DFT results

Task: estimate the r²SCAN+U+rVV10 result for Cs$_{2}$CuVCl$_{6}$ (P$\bar{3}$m1, no. 164).
Answer: m$_{n}$* parallel to the (001) plane 4.3 mₑ and m$_{e}$* along c 1.3 mₑ

Task: estimate the r²SCAN+rVV10 result for Sr4SbAsI2 (P2/m).
Answer: effective mass of electrons along the crystallographic b axis 0.39 mₑ, electron m* at 3° relative to [101] 0.41 mₑ and electron m* at 2° relative to [10$\bar{1}$] 0.46 mₑ

Task: estimate the r²SCAN+rVV10 result for C$_{21}$H$_{12}$OS$_{2}$ (P2/c, no. 13).
Answer: effective mass of electrons along the crystallographic b axis 0.89 mₑ and m$_{e}$* along c 2.0 mₑ

Q: What does r²SCAN give for Pb3Zn3(TeO6)(PO4)2 (P321)?
A: The m$_{n}$* parallel to the (001) plane is 0.52 mₑ and the m$_{e}$* along c is 0.53 mₑ.

Q: What does r²SCAN give for Mg$_{2}$PdH$_{4}$ (C2/c, no. 15)?
A: The electron effective mass at 5° from the normal to the ab plane is 0.35 mₑ, the effective electron mass at 5° to the a direction is 0.61 mₑ and the effective mass of electrons along the crystallographic b axis is 2.7 mₑ.

Q: What does r²SCAN+rVV10 give for USr2Cs3Te6 (#12)?
A: The effective mass of electrons along the crystallographic b axis is 2.5 mₑ, the effective electron mass at 3° to the a direction is 6.1 mₑ and the electron effective mass at 3° from the normal to the ab plane is 15 mₑ.

Task: estimate the r²SCAN+rVV10 result for Cs$_{2}$PaI$_{5}$Cl (I4mm, no. 107).
Answer: m$_{n}$* parallel to the (001) plane 36 mₑ and m$_{e}$* along c 22 mₑ

Q: What does r²SCAN give for BaSrPuN$_{3}$ (C2/c, no. 15)?
A: The electron m* at 15° relative to [101] is 1.5 mₑ, the electron m* at 14° relative to [10$\bar{1}$] is 4.5 mₑ and the effective mass of electrons along the crystallographic b axis is 5.5 mₑ.

Q: What does r²SCAN+rVV10 give for Cs$_{2}$AlBS$_{4}$ (Fddd, no. 70)?
A: The electron m* (∥ a) is 0.54 mₑ, the effective mass of electrons along the crystallographic b axis is 0.71 mₑ and the m$_{e}$* along c is 2.7 mₑ.

Task: estimate the r²SCAN result for Hf$_{2}$ON$_{2}$ (P1, no. 1).
Answer: electron m* at 9° relative to [110] 0.60 mₑ, electron effective mass at 22° from the normal to the ab plane 0.72 mₑ and electron m* at 23° relative to [1$\bar{1}$0] 0.79 mₑ

Task: estimate the r²SCAN+rVV10 result for Tl$_{3}$SbS$_{4}$ (P$\bar{1}$, no. 2).
Answer: electron m* at 5° relative to [1$\bar{1}$0] 0.30 mₑ, electron m* at 26° relative to [110] 0.39 mₑ and effective mass of electrons at an angle of 16° to the crystallographic c axis 0.59 mₑ

Q: What does r²SCAN+rVV10 give for RbAgAuCl$_{6}$ (P1, no. 1)?
A: The electron m* at 4° relative to [110] is 2.9 mₑ and the effective mass of electrons at an angle of 18° to the crystallographic c axis is 11 mₑ.

Q: What does r²SCAN+rVV10 give for Ca3AsBr2Cl (#123)?
A: The m$_{n}$* parallel to the (001) plane is 0.61 mₑ and the m$_{e}$* along c is 0.33 mₑ.

Task: estimate the r²SCAN+rVV10 result for C$_{11}$H$_{17}$Cl$_{3}$O$_{4}$ (P2$_{1}$, no. 4).
Answer: effective mass of electrons along the crystallographic b axis 2.2 mₑ

Q: What does r²SCAN give for RbH4Cl (Pmmn)?
A: The effective mass of electrons along the crystallographic b axis is 0.65 mₑ, the electron m* (∥ a) is 0.84 mₑ and the m$_{e}$* along c is 1.2 mₑ.

Task: estimate the r²SCAN+rVV10 result for LaHoH$_{2}$I$_{4}$ (P$\bar{6}$m2, no. 187).
Answer: m$_{n}$* parallel to the (001) plane 1.8 mₑ and m$_{e}$* along c 4.4 mₑ

Q: What does r²SCAN+rVV10 give for ScSeCl (Pmmn)?
A: The electron m* (∥ a) is 1.2 mₑ, the effective mass of electrons along the crystallographic b axis is 1.4 mₑ and the m$_{e}$* along c is 2.3 mₑ.

Task: estimate the r²SCAN+U+rVV10 result for AgMnBrCl$_{6}$ (C2, no. 5).
Answer: electron m* (∥ a) 2.8 mₑ and effective mass of electrons along the crystallographic b axis 12 mₑ

Q: What does r²SCAN give for Mg$_{4}$SnN$_{4}$ (P$\bar{1}$, no. 2)?
A: The electron m* at 23° relative to [011] is 0.21 mₑ and the electron effective mass perpendicular to that direction is 0.19 mₑ.

Q: What does r²SCAN+rVV10 give for CsK$_{3}$In$_{2}$Cl$_{6}$ (C2/m, no. 12)?
A: The effective mass of electrons along the crystallographic b axis is 0.63 mₑ, the electron effective mass at 29° from the normal to the ab plane is 1.2 mₑ and the electron m* at 7° relative to [10$\bar{1}$] is 1.7 mₑ.

Task: estimate the r²SCAN+rVV10 result for KPbScCl$_{6}$ (P$\bar{3}$1c, no. 163).
Answer: m$_{n}$* parallel to the (001) plane 33 mₑ

Q: What does r²SCAN give for BaPdO$_{3}$ (P6$_{3}$/mmc, no. 194)?
A: The m$_{n}$* parallel to the (001) plane is 1.8 mₑ and the m$_{e}$* along c is 0.79 mₑ.

Q: What does r²SCAN+rVV10 give for RbPaOCl$_{4}$ (C2/m, no. 12)?
A: The effective mass of electrons along the crystallographic b axis is 14 mₑ.

Q: What does r²SCAN give for monoclinic TmO(OH)?
A: The effective mass of electrons along the crystallographic b axis is 0.39 mₑ, the electron effective mass perpendicular to the bc plane is 0.47 mₑ and the m$_{e}$* along c is 0.53 mₑ.

Q: What does r²SCAN give for YCu$_{3}$(OH)$_{6}$Cl$_{3}$ (P$\bar{3}$m1, no. 164)?
A: The m$_{n}$* parallel to the (001) plane is 17 mₑ.

Q: What does r²SCAN+rVV10 give for BaLaCuTe$_{3}$ (Pnma, no. 62)?
A: The effective mass of electrons along the crystallographic b axis is 0.33 mₑ, the m$_{e}$* along c is 0.81 mₑ and the electron m* (∥ a) is 0.84 mₑ.

Q: What does r²SCAN give for Pd2As2O7 (C2/c)?
A: The electron m* at 12° relative to [101] is 1.1 mₑ, the effective mass of electrons along the crystallographic b axis is 1.9 mₑ and the electron m* at 14° relative to [10$\bar{1}$] is 2.2 mₑ.

Q: What does r²SCAN+rVV10 give for Li2AgBr3 (Imm2)?
A: The electron m* (∥ a) is 0.40 mₑ, the effective mass of electrons along the crystallographic b axis is 0.40 mₑ and the m$_{e}$* along c is 0.41 mₑ.

Q: What does r²SCAN give for Gd$_{2}$O$_{2}$(CO$_{3}$) (Ama2, no. 40)?
A: The effective mass of electrons along the crystallographic b axis is 2.3 mₑ, the m$_{e}$* along c is 2.4 mₑ and the electron m* (∥ a) is 8.5 mₑ.

Q: What does r²SCAN give for Ta$_{2}$O$_{5}$ (P2/m, no. 10)?
A: The effective mass of electrons along the crystallographic b axis is 0.33 mₑ, the electron m* (∥ a) is 2.9 mₑ and the electron effective mass perpendicular to the ab plane is 12 mₑ.

Task: estimate the r²SCAN result for K$_{2}$TlSc$_{3}$F$_{12}$ (R$\bar{3}$m, no. 166).
Answer: m$_{n}$* parallel to the (001) plane 5.2 mₑ

Q: What does r²SCAN give for CsSb(PO$_{4}$)$_{2}$ (R$\bar{3}$, no. 148)?
A: The m$_{n}$* parallel to the (001) plane is 0.98 mₑ and the m$_{e}$* along c is 1.9 mₑ.